Computed values

r²SCAN run on LiCuZrTe3 (C2/m) finished: formation energy = -0.84 eV/atom
r2SCAN+rVV10 run on wurtzite zinc monoselenide (P63mc) finished: formation energy = -0.82 eV/atom; vs observed: ZnSe (F-43m): formation enthalpy -163.18 kJ/mol
r2SCAN+rVV10 run on β-NaFeO2-type cadmium germanium nitride (110) (remark: may be polar) finished: surface energy = 1.89 J/m²
r²SCAN run on LaCuSi (P63/mmc) finished: average energy of a set of vacancies = 2.08 eV